indium phosphide, V_In–Si_In pair
functional: HSE06
remark: Si_In–v_In can rearrange into a lower defect; another spin is within 0.1 eV
net spin magnetic moment ms at defect charge 0: 2 μ_B

cubic BAs (space group F-43m), Si on As's site next to Si on As's site
functional: HSE06
net spin magnetic moment ms at defect charge -1: 1 μ_B
net spin magnetic moment ms at defect charge -2: 0 μ_B

diamond cubic Si (space group Fd-3m), Sn on Si's site next to interstitial Cu
functional: HSE06
net spin magnetic moment ms at defect charge +1: 0 μ_B
net spin magnetic moment ms at defect charge 0: 1 μ_B

β-gallium oxide (space group C2/m), H_i–S_O pair
functional: HSE06
remark: S_O–H_i(+5) may not be converged; the host may rearrange around S_O–H_i(+5)
net spin magnetic moment ms at defect charge +5: 0 μ_B